{"compound": "Mn4FeCo3", "space_group": "Immm", "system": "partner: Zn(0001), face: (0 0 1)", "method": "a learned potential, on a structure that it relaxed and DFT didn't", "interfacial work of adhesion to (0001)-oriented zinc, with both relaxation and energies from an ML potential rather than DFT [J/m^2]": 2.99, "ratio of work of adhesion to work of cohesion for the interface with Zn(0001) (relaxed and evaluated with a machine-learning interatomic potential, without DFT relaxation)": 2.481}